At the PBEsol level, B2 TiRu (+1% (110) biaxial strain) shows a lowest q = 0 optical phonon frequency ν_opt (minus sign if imaginary) of 218.6 cm⁻¹, a dimensionless electron–phonon coupling λel-ph of 0.141 and a mean free path of electrons at 300 K of 33.23 nm.